Calculated properties

Q: What does r2SCAN+rVV10 give for the reaction S-S + HBr → S-Br + H-S of one molecule with one S-S bond in GeS₂ in the amorphous state (at one 2.05 Å bond picked for a low transition state, with the attacked S bonded to 1 S and 1 Ge, and the leaving S to 1 S and 1 Ge at an angle of 101° to the bond, in the product) (remark: a learned potential made the glass)?
A: The Bader charge of the attacked S is -0.27 e, the Bader charge of the leaving S is -0.30 e, the Bader charge of the molecule's Br is -0.09 e and the Bader charge of the transferred H is 0.01 e.